| Crystal | Case | Method | Remark | BE(Cl 2p3/2) relative to the Fermi edge with single-line experimental calibration [eV] |
|---|---|---|---|---|
| RuAl(110) (clean surface) | Cl atom (bonded to Al and 2 Ru of the surface) of reacted SiH2Cl2 (split into ClSi (on Ru), 2 × H (on Ru) and Cl (on Al and Ru)), coverage 1.00 per nm² | RPBE ΔSCF on r2SCAN+rVV10 geometries | its lab check passed, but had no case like this; other products may be lower | 198.90 |
| pristine tungsten (110) substrate | Cl atom (bonded to Hf, and to W of the surface; one of 3 alike) of intact adsorbed HfCl4, coverage 0.88 per nm² | PBEsol ΔSCF on r2SCAN+rVV10 geometries | its lab check passed, but had no case like this | 198.78 |
| bare NiSi(010), in the setting Pnma, whose b is the shortest axis | Cl atom (in Cl3MoO; bonded to Mo) of reacted MoOCl4 (split into Cl3MoO (on Ni and Si) and Cl (on Si)), coverage 0.89 per nm² | PBEsol ΔSCF on r2SCAN+rVV10 geometries | its lab check passed, but had no case like this; the thin slab distorts; the surface is metastable, as it has a lower form; other products may be lower | 198.09 |
| pristine rhodium (111) substrate | Cl atom (bonded to 3 Rh of the surface) of the adsorbed product of the step MoCl5 → MoCl4* + Cl*, coverage 1.01 per nm² | PBEsol ΔSCF on r2SCAN+rVV10 geometries | its lab check passed, but had no case like this; the product may have lower forms | 198.65 |